the aqueous cleavage of the Si-Si bond of SiH2(OH)-SiH2PH2 (a cluster model of phosphorus-doped silicon) by HF2⁻, 3 further explicit waters, etchant at 1 mol/L, associative path
functional: ωB97M-V/SMD//B3LYP-D4
remark: this method missed its lab check
Gibbs energy of the reactant complex relative to the separated reactants (25 °C): 20.7 kJ/mol
Gibbs energy of the first transition state relative to the separated reactants (Si-F forms and 2 H transfers, 25 °C): 58.4 kJ/mol
Gibbs energy of the first intermediate relative to the separated reactants (adduct, 25 °C): 35.0 kJ/mol
Gibbs energy of the second transition state relative to the separated reactants (Si-Si breaks and H transfer, 25 °C): 66.8 kJ/mol
Gibbs energy of the second intermediate relative to the separated reactants (with the bond broken and a new group on the center, 25 °C): 50.6 kJ/mol
Gibbs energy of the product complex relative to the separated reactants (25 °C): -108.1 kJ/mol

a-Si3N4, one N2 molecule, lowest-energy solute site in one amorphous cell, centred 2.43 Å from the nearest atom of the solute-free host, minimum solute–host separation r(N–Si) = 2.16 Å
functional: r2SCAN+rVV10
remark: not checked against measurements; a learned potential made the glass; for the intact gas, which may also react with the glass
solution energy (from the free gas, negative if bound): 1.26 eV
zero-point correction to the solution energy: 0.08 eV

180° domain wall on the (11-20) plane in wurtzite SiC, armchair IDB, +2% biaxial strain in the c-plane
functional: HSE06 on r2SCAN+rVV10 geometries
remark: not checked against measurements; small changes of the gap are unreliable
calculated band gap (of a single domain, on the supercell's k-mesh): 3.30 eV
calculated band gap (with the walls, on the supercell's k-mesh): 3.28 eV
valence band edge relative to a single domain's: 0.11 eV
conduction band edge relative to a single domain's: 0.09 eV

cubic Si (Fd-3m), Na interstitial at the (111) ISF, net charge +1 e
functional: r2SCAN (VASP)
Bader charge of Na (on the lowest site in the fault): 0.8 e
shortest Na-Si distance (on the lowest site in the fault): 2.629 Å
Bader charge of Na (far from the fault): 0.8 e
shortest Na-Si distance (far from the fault): 2.499 Å

cubic MgO (Fm-3m), Mg-site Sb (Sb_Mg), [defect] = 1×10²⁰ cm⁻³, q = +1, ignoring scattering from mobile carriers
functional: PBEsol (partly with r2SCAN force constants) + T-matrix and Boltzmann transport
remark: the same calculation in r2SCAN missed its lab check on dopants that give free carriers; the defect's scattering is probably a little low
lattice thermal conductivity at 300 K (free paths limited by boundaries to 20 nm): 15.4 W/(m K)
lattice thermal conductivity at 300 K (free paths limited by boundaries to 100 nm): 22.6 W/(m K)
lattice thermal conductivity at 300 K (free paths limited by boundaries to 1000 nm): 29.0 W/(m K)

monoclinic (P21/c) ZrO2 with Ge on 6.25% of the cation sites, clamped to the polar phase's (111) plane at -2% biaxial strain, in its own lowest orientation, one quasi-random Zr30Ge2O64 cell
functional: r2SCAN+rVV10
remark: the monoclinic phase is strongly distorted
volume per cation site: 34.60 Å³
mean in-plane stress (positive if tensile): -1.7 GPa

Ta at the coincidence interface of Cu(111) with cubic (3C) SiC(111) terminated by Si, solute replacing Cu, d = 1.0 Å from the interface plane, solute density 1/0.72 nm⁻², coincidence cell 13:9, twist 13.9°, ε(SiC) = -1.4%, -1.4%
functional: r²SCAN
remark: not checked against measurements; an idealized interface, with no sites tried inside the SiC
segregation energy from a substitutional site in bulk Cu (negative if bound): -1.07 eV

a-In–Ga–Zn–O with cation ratio In:Ga:Zn = 3:1:2, O atom (bonded to 1 In, 1 Ga and 2 Zn at 1.90 to 2.15 Å), quenched structure 6, no defects
functional: HSE06 on r2SCAN geometries
remark: such values missed their lab check; a learned potential made the glass
quadrupole coupling C_Q of ¹⁷O: -2.34 MHz